gas-phase dissociative ionization e⁻ + WF5(NEtMe) → WF4(NEtMe)⁺ + F + 2 e⁻
functional: B2GP-PLYP-D3(BJ)//ωB97X-D3(BJ)
remark: not checked against measurements
thermochemical onset at 0 K: 12.10 eV

alpha-alumina, substitutional nitrogen on the oxygen site, charge 0, spin 1/2, about C2 symmetry, nucleus: N with 4 Al at 1.89 to 2.02 Å, part of the defect and with the most spin
functional: PBEsol on HSE06 geometries
¹⁴N isotropic hyperfine coupling constant: 15.7 MHz
nitrogen-14 anisotropic hyperfine parameter (A∥ − a)/2: 34.7 MHz
e²Qq/h (¹⁴N): 5.65 MHz
Voronoi spin population of the atom: 0.742 electrons

CH3CNC(CH2)CH2 adsorbed on the Al-terminated θ-CuAl2(001) surface
functional: rev-vdW-DF2
remark: this method missed its lab check
formation energy referenced to gas-phase CH4, NH3 and H2: 4.26 eV

periclase (magnesium oxide), fluorine at an interstitial site, lowest-energy structure on the migration pathway
functional: DD-r2SCAN
remark: not checked against measurements
P_min (q = +1, EF at VBM), lowest principal value of the elastic dipole tensor Pij (P > 0 for expansion): 11.3 eV
intermediate principal value of the elastic dipole tensor (positive = expansive) for charge state +1, Fermi level at the VBM: 14.8 eV
P1 in the +1 charge state for EF = Ev (elastic dipole principal values ordered P1 ≥ P2 ≥ P3, positive for dilatation of the crystal): 22.7 eV

beta-silicon nitride, substitutional lanthanum on the silicon site, orientationally averaged, 1×10²⁰ cm⁻³ defects in the -1 charge state, La displaced on relaxation into an interstitial–vacancy-like pair, without phonon–carrier scattering
functional: PBEsol (partly with r2SCAN force constants) + T-matrix and Boltzmann transport
remark: the same calculation in r2SCAN missed its lab check on dopants that give free carriers; the defect's scattering is probably a little low; this method makes the pure crystal's conductivity far too high
lattice thermal conductivity at 300 K with defect scattering from force-constant changes only: 61.4 W/(m K)

reaction Ru(cymene)(chd)* → Ru(cyclo[C(C(CH3)2)CHCHC(CH3)CHCH])(chd)* + H* on Ru(0001) precovered with 0.6 cymene per nm², 1.59 nm² cell, chd: 1,3-cyclohexadiene, cymene: p-cymene
functional: harmonic transition-state theory on rev-vdW-DF2
remark: this method missed its lab check on clean surfaces' barriers; any barrier to entering the layer is left out; may be too fast, as any rise to the separated fragments isn't counted
log10 of the reactive sticking probability at 300 °C, assuming no blocking by the layer: 0.0

Rh5B4 (space group P63/mmc, No. 194), r²SCAN geometry
functional: DFT-HSE06
⟨vF⟩: 5.16 ×10⁵ m/s

amorphous 10:1:1 indium-gallium-zinc oxide, O atom (bonded to 4 In; to 3 In without the defect; 3.88 Å from the defect) at an O vacancy (charge +2; the missing O was bonded to 4 In; nearest metals In at 2.3 Å, In at 2.4 Å, In at 2.4 Å, In at 2.8 Å and In at 3.4 Å)
functional: DFT-r2SCAN
remark: such values missed their lab check; a learned potential made the glass
NQCC C_Q for ¹⁷O: 3.17 MHz
quadrupolar asymmetry parameter ηQ: 0.07

Mg-substituted Pbca Hf0.5Zr0.5O2 (antipolar orthorhombic), Mg/(all cations) = 6.25%, compensating O vacancy site fraction = 3.12%, fully relaxed Hf15Zr15Mg2O62 supercell, one special quasi-random structure
functional: r2SCAN+rVV10
mean Bader net atomic charge on magnesium: 1.77 e
mean Bader net atomic charge on hafnium: 2.72 e
mean Bader net atomic charge on zirconium: 2.68 e
mean Bader net atomic charge on oxygen: -1.36 e

free-standing 2H-MoS2 monolayer containing Fe_Mo beside V_S
functional: r2SCAN+rVV10
remark: such values missed their lab check
ε(−/2−) − Ev: 2.43 eV
Ec − ε(−/2−): -0.67 eV
Fermi-level position of the -1/-2 charge-state transition, with the vacuum level as zero: -3.73 eV

gaseous NbF5(CO)⁻, doublet, anion of: carbonylpentafluoroniobium
functional: ωB97X-D3(BJ)
most positive spin population of an individual fluorine atom from Hirshfeld analysis: 0.06
Hirshfeld spin population on the carbonyl ligand: 0.26

vapor-phase elimination of atomic Cl from ZrCl2(OH) to give ZrCl(OH)
functional: ωB97M-V//ωB97X-D3(BJ)
remark: not checked against measurements; a ground state's spin is unsure
energy required to break the bond at T = 0 K: 5.39 eV

reaction Mo((CH3)3CN)* → Mo(CH3C(CH2)(CH3)N)* + H* on Mo(110)
functional: harmonic transition-state theory on rev-vdW-DF2
remark: this method missed its lab check on barriers; the barrier may be too low, as DFT didn't follow the whole path
log10 of the site-normalized backward rate constant in s⁻¹ at unit coverages, 300 °C: 4.3

diamond-cubic Ge (space group Fd-3m), As on Ge's site next to B on Ge's site, at the measured lattice, charge 0, atom: As with 1 B at 2.18 Å and 3 Ge at 2.52 Å, part of the defect
functional: PBEsol ΔSCF on r2SCAN geometries
remark: such values missed their lab check; one k-point can split like atoms by about 0.3 eV; less sure, as charge may have moved towards the hole
As 3d BE shift referenced to the arsenic-on-germanium defect with charge +1: -0.19 eV

vanadium on Hf's site in free-standing monolayer 1T-HfS2
functional: DFT-HSE06
remark: such sites, shapes and spins missed their lab check
N_↑ − N_↓ (q = +2): 1 μB
V–S bond length to the nearest neighbor (q = +2): 2.18 Å
net Bader charge of V in the +2 charge state: 1.65 e
V–S bond length to the nearest neighbor (q = +1): 2.31 Å
net Bader charge of V in the +1 charge state: 1.53 e
N_↑ − N_↓ (q = 0): 1 μB

gas-phase EI fragmentation pathway MgCl(NH2) + e⁻ → Mg(NH2) + Cl⁺ + 2e⁻
functional: CCSD(T)//ωB97X-D3(BJ)
remark: not checked against measurements
thermochemical onset at 0 K: 17.76 eV

dried amorphous SiO2, with strained, exposed Si and 1.4 free OH per nm², reaction O-H* + SiMe3(NMe2) → O-SiMe3* + HNMe2 (first ligand exchange), 1.45 nm² supercell
functional: ωB97M-V//r2SCAN+rVV10 with a CCSD(T) cluster correction
remark: r2SCAN+rVV10 missed its lab check on barriers; a more strongly bound state lies off this path; one patch of a glass that a learned potential made
Ea from the adsorbed state: 0.55 eV
overall barrier height, largest energy difference between any state and a later, higher one, counting desorption: 0.55 eV

amorphous In-Ga-Zn oxide (In:Ga:Zn = 2:3:1), In atom (bonded to 5 O; 3.67 Å from the defect) at an O vacancy (charge +2; the missing O was bonded to 1 In and 2 Ga; nearest metals In at 2.2 Å, Ga at 2.2 Å, Ga at 2.3 Å, In at 3.4 Å and Zn at 3.4 Å)
functional: DFT-r2SCAN
remark: such values missed their lab check, which had only other elements; a learned potential made the glass
C_Q(¹¹⁵In): 164 MHz
quadrupolar asymmetry parameter ηQ: 0.56

gas-phase electron-impact dissociative ionization e + Se(SiH3)2 → Se(SiH3)⁺ + SiH3 + 2e
functional: r2SCAN-D4//ωB97X-D3(BJ)
remark: not checked against measurements
thermochemical onset at 0 K: 12.24 eV

a-InGaZnO4 model prepared by cooling at 270 K/ps, O atom (bonded to 2 In and 1 Ga; 2.64 Å from the defect) at interstitial H (charge +1; as a hydroxyl; nearest metals Zn at 2.6 Å, Zn at 2.6 Å, Zn at 2.7 Å, In at 2.9 Å and Ga at 3.1 Å)
functional: LAK on r2SCAN geometries
remark: such values missed their lab check; a learned potential made the glass
NQCC C_Q for ¹⁷O: 4.61 MHz

SrAlGe (space group P-6m2, No. 187), r²SCAN geometry
functional: HSE06 + Boltzmann transport with a constant relaxation time
remark: the same calculation in r2SCAN missed its lab check on Hall coefficients for a constant mean free path; the lattice has imaginary phonons at 295 K in one or more functionals; the mean Hall coefficient's sign depends on the scattering that is assumed
ordinary RH at 295 K (H ∥ a, low-field limit, negative if electron-like): 0.311 ×10⁻¹⁰ m³/C
low-field ordinary Hall coeff. (295 K, B ∥ c, n-type negative): -0.064 ×10⁻¹⁰ m³/C
direction-averaged initial slope dρ_H/dB of the ordinary Hall resistivity at 295 K (negative if electron-like): 0.186 ×10⁻¹⁰ m³/C

an isolated pair of neutral Pd and Au atoms, lowest electronic state found, head-on collision, by centre-of-mass energy
functional: scalar-relativistic CCSD(T)
remark: not checked against measurements
distance of closest approach at 1 eV: 2.012 Å
distance of closest approach at 3 eV: 1.909 Å
distance of closest approach at 10 eV: 1.726 Å
distance of closest approach at 30 eV: 1.507 Å
distance of closest approach at 100 eV: 1.236 Å

NbCl4 adsorbed on the Si-terminated NbSi2(10-12) surface
functional: detailed balance with unit sticking on r2SCAN+rVV10//rev-vdW-DF2
remark: the same calculation in rev-vdW-DF2 missed its lab check on binding energies
log10 k_des (s⁻¹) at 200 °C: -10.8
log10 k_des (s⁻¹) at 300 °C: -5.7
log10 k_des (s⁻¹) at 400 °C: -2.1

substrate-free Hf0.5Zr0.5O2 film 8 cation layers thick, cut parallel to the (110) plane of the monoclinic P21/c crystal, alternately stacked Hf and Zr planes, 2 F replacing one O at a coverage of 2 substitution(s) per 38 Å² cell on each face
functional: r2SCAN+rVV10
remark: not checked against measurements
layer-averaged cation Bader charge (cation layer 1, numbered from the side with the higher vacuum level): 2.70 e
layer-averaged cation Bader charge (cation layer 2, numbered from the side with the higher vacuum level): 2.68 e
layer-averaged cation Bader charge (cation layer 3, numbered from the side with the higher vacuum level): 2.67 e
layer-averaged cation Bader charge (cation layer 4, numbered from the side with the higher vacuum level): 2.66 e
layer-averaged cation Bader charge (cation layer 5, numbered from the side with the higher vacuum level): 2.66 e
layer-averaged cation Bader charge (cation layer 6, numbered from the side with the higher vacuum level): 2.67 e

P42/nmc-phase Hf0.5Zr0.5O2 with 12.5% Y and 6.25% Ce cation substitution, compensated by vacancies on 3.12% of the O sites, fully relaxed Hf13Zr13Y4Ce2O62 supercell, one special quasi-random structure
functional: DFT-r2SCAN
remark: the tetragonal cell is distorted, and is tetragonal only on average; nearer to cubic than to tetragonal
shortest lattice parameter of the pseudocubic cell: 5.146 Å
intermediate pseudocubic lattice constant: 5.161 Å
longest edge of the pseudocubic cell: 5.166 Å

single Cu atom adsorbed on a pseudomorphic Ni bilayer on Co(0001)
functional: RPBE
remark: the added element's arrangement is assumed
shortest adatom–Ni bond length at the saddle point of the hop with the lowest activation energy: 2.35 Å
adatom z coordinate at the saddle point of the easiest hop, with the clean surface's topmost atom at z = 0: 1.89 Å
net atomic charge from Bader analysis at the saddle of the easiest hop: 0.08 e
absolute value of the Hirshfeld-projected spin moment on the adatom, easiest-hop TS: 0.05 μB

free-standing (101) slab of tetragonal (P42/nmc) HfO2 with 6 cation layers, planes indexed in a 3.6 Å × 3.6 Å × 5.2 Å cell, no surface passivation, 2 substitutional Sc (Hf site, top cation layer) and 1 vacant O site per 45 Å² cell
functional: one-shot HSE06 on r2SCAN+rVV10 orbitals and geometries
remark: not checked against measurements; includes the doped film's leaving its phase; the k-mesh can miss a band edge
depth of the valence band maximum below the vacuum level of the face near the dopants: 7.55 eV
IP (far surface): 5.57 eV
electron affinity (EA) at the face closest to the dopants: 3.71 eV
χ (surface far from the dopants): 1.74 eV
calculated band gap (counting any surface states): 3.83 eV

wurtzite ZnO (space group P63mc), Sc on Zn's site, charge +1, atom: Zn with 4 O at 1.95 to 2.02 Å, 3.2 Å from the defect
functional: DFT-r2SCAN
net Bader charge on Zn in the ground state: 1.27 e
change in Zn Bader charge relative to the perfect crystal: 0.00 e

Li2PdAl (space group F-43m, No. 216), r²SCAN geometry
functional: PBEsol + Boltzmann transport with a constant mean free path
remark: not checked against measurements
orbital magnetoresistance with the field perpendicular to the current (three-axis average, field × mean free path = 100 T nm): 0.44 %
orbital magnetoresistance with the field perpendicular to the current (three-axis average, field × mean free path = 1000 T nm): 18 %
longitudinal orbital magnetoresistance Δρ/ρ at Bℓ = 100 T nm, averaged over three axes: 0.18 %
longitudinal orbital magnetoresistance Δρ/ρ at Bℓ = 1000 T nm, averaged over three axes: 6.2 %

aqueous-phase scission of the germanium–silicon bond in Ge(SiH3)(OH)2-SiH3 (a molecular model for SiGe) by the HF2⁻ ion, with 3 extra explicit water molecules and 1 M etchant, via a direct route with no adduct, other than the lowest route identified
functional: ωB97M-V/C-PCM//B3LYP-D4
remark: this method missed its lab check; ωB97M-V's barriers for Ge and SiGe are far above those from measured etch rates
ΔG‡ at 25 °C (maximum rise in G from the reactants or any prior minimum): 127.9 kJ mol⁻¹

amorphous 1:1:2 indium-gallium-zinc oxide, Ga atom (bonded to 4 O at 1.82 to 1.87 Å) (the higher in coupling of 2 such), quenched structure 6, no defects
functional: HSE06 on r2SCAN geometries
remark: such values missed their lab check; a learned potential made the glass; the sign means little, as η is near 1
⁷¹Ga NMR quadrupolar coupling parameter C_Q: 15.1 MHz

the transition state of the gas-phase reaction RuCp2 + Si(NH2)4 → Ru(NHSi(NH2)3)Cp + CpH, singlet path; second reactant: a molecular model of an amino group; surface modeled: silicon nitride
functional: ωB97X-D3(BJ)
remark: another of the model's groups binds in the highest saddle, which may lie too low
bond-forming H···C distance: 1.32 Å
Mayer bond order of the developing hydrogen–carbon bond: 0.60